compound	symmetry	system	theory	result	experiment
cesium strontium bromide	Cmcm, no. 63	-	optB86b-vdW	calculated density 4.02 g/cc; ΔE vs. competing phases -10 meV atom⁻¹	-
Ca2 Cu1 Fe1 N2	P4_2/mcm, no. 132	-	r2SCAN meta-GGA	calculated density 4.09 g/cc; cohesive energy of the solid 4.38 eV per atom	-
As2 Ni1 O6	P-31m, no. 162	-	r²SCAN+U	calculated density 5.76 g/cc; ΔE vs. competing phases -59 meV atom⁻¹	-
lithium magnesium germanate	P2/m, no. 10	-	r²SCAN+rVV10	calculated density 4.20 g/cc; ΔE vs. competing phases 45 meV atom⁻¹; cohesive energy of the solid 4.91 eV per atom	-
Cu1 S8 V4	F-43m, no. 216	-	DFT (PBEsol)	calculated density 4.17 g/cc; total DOS at the Fermi energy 0.84 per eV per atom	-
K2 Ni1 Sb2	Cmmm, no. 65	-	r2SCAN meta-GGA	calculated density 4.19 g/cc; cohesive energy of the solid 2.62 eV per atom; total DOS at the Fermi energy 0.522 per eV per atom	-
Mn1 O1 S1 Sr1	P6_3mc, no. 186	-	r2SCAN meta-GGA	calculated density 4.00 g/cc; ΔE vs. competing phases 15 meV atom⁻¹; cohesive energy of the solid 4.87 eV per atom	-
zinc sulfate	P3_121, no. 152	spin polarization neglected	r2SCAN meta-GGA	calculated density 3.42 g/cc; cohesive energy of the solid 4.19 eV per atom	ZnSO4 (Pnma): density 3.8 g/cm³, cohesive energy 2389 kJ/mol (enthalpy of atomisation at 298.15 K)
H2 Mn1 Pd1	P4/mmm, no. 123	-	r2SCAN meta-GGA	calculated density 7.88 g/cc; cohesive energy of the solid 3.08 eV per atom; total DOS at the Fermi energy 0.302 per eV per atom	-
Au3 C4 K1 N4	R-3m, no. 166	-	r2SCAN meta-GGA	calculated density 5.05 g/cc; ΔE vs. competing phases 256 meV atom⁻¹; cohesive energy of the solid 4.93 eV per atom	-
Mn1 N5 V4	C2, no. 5	-	r2SCAN meta-GGA	calculated density 6.42 g/cc; cohesive energy of the solid 5.71 eV per atom; total DOS at the Fermi energy 0.178 per eV per atom	-
Be3 Nb1	R-3m, no. 166	-	r2SCAN meta-GGA	calculated density 4.74 g/cc; ΔE vs. competing phases -47 meV atom⁻¹; cohesive energy of the solid 4.72 eV per atom; total DOS at the Fermi energy 0.29 per eV per atom	density 4.726 g/cm³ (X-ray density)
Ba1 Mg5 Sb4	I-4m2, no. 119	-	r²SCAN+rVV10	calculated density 4.15 g/cc; ΔE vs. competing phases 33 meV atom⁻¹; cohesive energy of the solid 2.94 eV per atom	-
Cs1 O8 P2 Ta1	P-3, no. 147	-	r2SCAN meta-GGA	calculated density 4.16 g/cc; ΔE vs. competing phases -26 meV atom⁻¹; cohesive energy of the solid 5.87 eV per atom	-
Co4 Cs1 O7 Sr1	R3, no. 146	-	r²SCAN+U	calculated density 4.93 g/cc; ΔE vs. competing phases 76 meV atom⁻¹	-
MgTi10H8	R-3m	-	DFT (PBE)	calculated density 4.17 g/cc; ΔE vs. competing phases 58 meV atom⁻¹; cohesive energy of the solid 4.07 eV per atom; total DOS at the Fermi energy 0.93 per eV per atom	-
hexagonal yttrium oxysulfide	P-3m1, no. 164	-	r2SCAN meta-GGA	calculated density 4.89 g/cc; ΔE vs. competing phases -105 meV atom⁻¹; cohesive energy of the solid 6.89 eV per atom	density 4.86 g/cm³
ZrAu3	Pmmn	-	r2SCAN meta-GGA	calculated density 15.51 g/cc; ΔE vs. competing phases -19 meV atom⁻¹; cohesive energy of the solid 4.54 eV per atom; total DOS at the Fermi energy 0.49 per eV per atom	-
CoIBr	Cc	-	r²SCAN+U	calculated density 4.18 g/cc; ΔE vs. competing phases 4 meV atom⁻¹	-
Os1 Ta4 W4	C2/m, no. 12	-	DFT (PBE)	calculated density 18.17 g/cc; ΔE vs. competing phases -8 meV atom⁻¹; cohesive energy of the solid 8.48 eV per atom; total DOS at the Fermi energy 0.33 per eV per atom	-
Br15 La2 Tl3	R32, no. 155	-	r²SCAN+rVV10	calculated density 2.82 g/cc; ΔE vs. competing phases 115 meV atom⁻¹; cohesive energy of the solid 3.04 eV per atom	-
Co1 Pd2 Rh1 Sn4	Pm, no. 6	-	r2SCAN meta-GGA	calculated density 9.45 g/cc; ΔE vs. competing phases 76 meV atom⁻¹; cohesive energy of the solid 4.25 eV per atom; total DOS at the Fermi energy 0.20 per eV per atom	-
F6 Li2 Rb1 Y1	P4/n, no. 85	-	DFT (PBE)	calculated density 3.63 g/cc; ΔE vs. competing phases 128 meV atom⁻¹; cohesive energy of the solid 4.78 eV per atom	-
Ba1 Se1 Te1	Ima2, no. 46	-	r2SCAN meta-GGA	calculated density 5.36 g/cc; ΔE vs. competing phases 72 meV atom⁻¹; cohesive energy of the solid 3.80 eV per atom	-
PtRuTe4	Pmn21	-	r2SCAN meta-GGA	calculated density 8.72 g/cc; ΔE vs. competing phases 130 meV atom⁻¹; cohesive energy of the solid 3.79 eV per atom; total DOS at the Fermi energy 0.60 per eV per atom	-
potassium chloride	-	-	DFT (PBE)	calculated density 1.91 g/cc; ΔE vs. competing phases -1545 meV atom⁻¹; cohesive energy of the solid 3.15 eV per atom	density 1.984 g/cm³ (single crystal, 293 K), cohesive energy 3.2 eV per atom
Br5 Mn1 Tl3	C2/m, no. 12	-	r²SCAN+U+rVV10	calculated density 6.57 g/cc; ΔE vs. competing phases 39 meV atom⁻¹	-
zinc pyrovanadate	P-31m, no. 162	-	r²SCAN+rVV10	calculated density 3.72 g/cc; cohesive energy of the solid 5.26 eV per atom	-
Be1 P1 Si1	R-3m, no. 166	-	r2SCAN meta-GGA	calculated density 2.27 g/cc; ΔE vs. competing phases 125 meV atom⁻¹; cohesive energy of the solid 4.13 eV per atom	-
tritin tetroxide	P2_1/c, no. 14	-	r²SCAN+rVV10	calculated density 6.22 g/cc; cohesive energy of the solid 4.76 eV per atom	-
Ra2BiInO5	Cc	-	r2SCAN meta-GGA	calculated density 8.00 g/cc; ΔE vs. competing phases 72 meV atom⁻¹; cohesive energy of the solid 4.47 eV per atom	-
AgCa2YSe4	I4/mmm	-	r²SCAN+rVV10	calculated density 4.96 g/cc; ΔE vs. competing phases 23 meV atom⁻¹; cohesive energy of the solid 4.70 eV per atom	-